According to B3LYP-D4/C-PCM, the second transition state in the aqueous cleavage of the V-O bond of VO(OH)2-OVO(OH)2 (a cluster model of V2O5) by F⁻ (3 further explicit waters, etchant at 1 mol/L, a path on which the metal first binds the new group; at this point: V-O breaks) (remark: the vibrations don't confirm a saddle) has a V-O distance (bond to the leaving group) of 3.336 Å and a magnitude of the imaginary frequency of 18 cm-1.